Task: estimate the HISS result for Ga₂PN (P4/mmm, no. 123) (remark: doubtful: the cell and its end members may not have kept one structure).
Answer: alloy formation enthalpy from the Fm-3m parent compounds GaN and GaP 519.8 meV/atom